Computed values

RhCo2Ni (P3m1, no. 156) | PET-OMat-S (machine-learned potential) | lowest optical phonon at the zone centre (negative if imaginary) 105.2 cm⁻¹
CdZnSe2 (Pmc21) | PET-MAD-S 1.6 (machine-learned potential) | lowest optical phonon at the zone centre (negative if imaginary) 39.93 cm⁻¹
InGa2P3 (I-4m2, no. 119), -2.4% [100] uniaxial strain | r2SCAN | lowest optical phonon at the zone centre (negative if imaginary) 75.87 cm⁻¹ | mean electronic relative permittivity 9.479 | long-wavelength refractive index (mean over directions) 3.079
SnWO5 (Pmm2, no. 25) | CHGNet 0.3.0 (machine-learned potential) | lowest optical phonon at the zone centre (negative if imaginary) -143.5 cm⁻¹
LiH2N (P42/ncm, no. 138) | PBE+D3(BJ) | lowest optical phonon at the zone centre (negative if imaginary) 137.1 cm⁻¹ | mean electronic relative permittivity 3.028 | long-wavelength refractive index (mean over directions) 1.740
Ta5VC6 (P-3m1, no. 164) | PET-MAD-S 1.6 (machine-learned potential) | lowest optical phonon at the zone centre (negative if imaginary) 68.80 cm⁻¹
LiIrAl2 (Fm-3m), on the lattice of LiIrGa2 | r2SCAN | lowest optical phonon at the zone centre (negative if imaginary) 202.5 cm⁻¹
Pb2FeI6 (Fm-3m, no. 225) | SevenNet-l3i5 (machine-learned potential) | lowest optical phonon at the zone centre (negative if imaginary) -71.66 cm⁻¹
InAlN2 (P4/mmm, no. 123) | MACE-MPA-0 (machine-learned potential) | lowest optical phonon at the zone centre (negative if imaginary) -212.5 cm⁻¹
Au4InBi (R3), -3% uniaxial strain along [0001] | PBEsol | lowest optical phonon at the zone centre (negative if imaginary) -26.10 cm⁻¹
Al2NP (R3m, no. 160), uniaxial [11-20] strain of +1%, laterally clamped | PBE+D3 | lowest optical phonon at the zone centre (negative if imaginary) 154.7 cm⁻¹
GaP (R-3m, no. 166), (11-20)-plane biaxial strain: +1% | r2SCAN | lowest optical phonon at the zone centre (negative if imaginary) 78.81 cm⁻¹ | mean electronic relative permittivity 11.11 | long-wavelength refractive index (mean over directions) 3.333; vs experiment: unstrained GaP (F-43m): refractive index 3.31 (visible); unstrained GaP (zincblende, F-43m): electronic permittivity 9.11 (300 K, derived from refractive index data)
omega-Zr (P6/mmm) | PBEsol | lowest optical phonon at the zone centre (negative if imaginary) 68.13 cm⁻¹
As2S3, isolated sheet, uniaxially strained in-plane by +2%, normal to a shortest lattice vector, remaining dimensions unchanged | PET-MAD-S 1.6 (machine-learned potential) (remark: doubtful: it relaxed to a cell whose proportions differ from the given one's by over 8%) | lowest optical phonon at the zone centre (negative if imaginary) 35.49 cm⁻¹
MgInCH (P4/mmm, no. 123) | PBE | lowest optical phonon at the zone centre (negative if imaginary) -105.3 cm⁻¹
BaSb2O6 (P-31m, no. 162) | PBEsol | lowest optical phonon at the zone centre (negative if imaginary) 92.71 cm⁻¹ | mean electronic relative permittivity 3.474 | long-wavelength refractive index (mean over directions) 1.864 | birefringence (extraordinary less ordinary index) -0.144